First-principles data

Q: What does harmonic transition-state theory on RPBE//rev-vdW-DF2 give for the surface reaction MoO2Br2* + SiCl3* ⟶ MoO2Br* + SiBrCl3* on the Si-terminated tetragonal MoSi2(112) slab (remark: further bonds break past the saddle)?
A: The log10 of the forward rate constant in s⁻¹ (200 °C, per site at unit coverages) is 2.0, the log10 of the forward rate constant in s⁻¹ (300 °C, per site at unit coverages) is 3.8 and the log10 of the forward rate constant in s⁻¹ (400 °C, per site at unit coverages) is 5.1.

Q: What does harmonic transition-state theory on r2SCAN+rVV10//rev-vdW-DF2 give for CH3OH* → CH3* + OH* on Si-terminated C54-TiSi2(111) (remark: the same calculation in rev-vdW-DF2 missed its lab check on barriers; a structure isn't fully relaxed)?
A: The log10 of the forward rate constant in s⁻¹ (200 °C) is 5.4, the log10 of the forward rate constant in s⁻¹ (300 °C) is 7.0, the log10 of the forward rate constant in s⁻¹ (400 °C) is 8.1, the log10 of the backward rate constant in s⁻¹ (300 °C, per site at unit coverages) is -5.4 and the log10 of the reaction probability per collision from the gas (300 °C) is -5.0.

Task: estimate the harmonic transition-state theory on RPBE//rev-vdW-DF2 result for the dissociation of adsorbed CpH into adsorbed Cp and H on Mo(321).
Answer: log10 of the forward rate constant in s⁻¹ (200 °C) 10.3, log10 of the forward rate constant in s⁻¹ (300 °C) 10.8, log10 of the forward rate constant in s⁻¹ (400 °C) 11.2, log10 of the backward rate constant in s⁻¹ (300 °C, per site at unit coverages) 0.0 and log10 of the reaction probability per collision from the gas (300 °C) 0.0

Q: What does harmonic transition-state theory on rev-vdW-DF2 give for the reaction Al(CH3)ClI* → AlClI* + CH3* on Al-terminated θ-CuAl2(001) (remark: this method missed its lab check on barriers)?
A: The log10 of the forward rate constant in s⁻¹ (200 °C) is 4.5, the log10 of the forward rate constant in s⁻¹ (300 °C) is 5.9, the log10 of the forward rate constant in s⁻¹ (400 °C) is 6.8, the log10 of the backward rate constant in s⁻¹ (300 °C, per site at unit coverages) is 7.3 and the log10 of the reaction probability per collision from the gas (300 °C) is 0.0.